Simulation summary

At the r2SCAN+SOC level, Ba₃Cu₆GeSi₂ in C2/m, no. 12 shows a calculated band gap E_g of 0.00 eV. According to vdW-DF-C09, Cu₅In (100) in Cmmm, no. 65 (5.7 Å thin film) has a calculated band gap E_g of 0.00 eV. According to vdW-DF3-opt2, a sheet of HfSSe in Cm (2 layers) has a calculated band gap E_g of 0.70 eV. At the HSE06 level, ordered Tl₂S₀.₅Te₀.₅ in P1̄, no. 2 shows a calculated band gap E_g of 0.00 eV. At the HSE06 level, the (110) surface of SrGeV2O8 in C2/m (9.2 Å film) shows a calculated band gap E_g of 4.32 eV. According to r2SCAN+D3(BJ), Cu₃O₄Sn in I4mm, no. 107 has a calculated band gap E_g of 0.00 eV. At the HSE06 level, the (100) surface of Zr6MoAg in C2/m (9.3 Å film) shows a calculated band gap E_g of 0.00 eV. According to PBEsol, Cl₂Rb (100) in I4/mmm, no. 139 (11.2 Å thin film) has a calculated band gap E_g of 1.54 eV. At the PBEsol level, Ag₄As₃K₄PRb₄ in Cm, no. 8 shows a calculated band gap E_g of 1.16 eV. At the r2SCAN level, La6NSe3S2 in C2/m shows a calculated band gap E_g of 0.00 eV. According to rev-vdW-DF2, Ag₂Cu₄Pt (112̄0) in R3m, no. 160 (5.4 Å thin film) has a calculated band gap E_g of 0.00 eV. According to HSE06, LiSe₂V in R3m, no. 160 has a calculated band gap E_g of 0.85 eV. According to TASK, Bi₄Ca₄Cs₂KRb in I4mm, no. 107 has a calculated band gap E_g of 2.80 eV. According to HSE06, Pd₃Ta₂ (110) in I4/mmm, no. 139 (7.9 Å thin film) has a calculated band gap E_g of 0.00 eV. At the r2SCAN level, AuCa₃Pt₂ (100) in Cmmm, no. 65 (9.8 Å thin film) shows a calculated band gap E_g of 0.00 eV. At the HSE06 level, CoIn₂ in Fddd, no. 70 shows a calculated band gap E_g of 0.00 eV.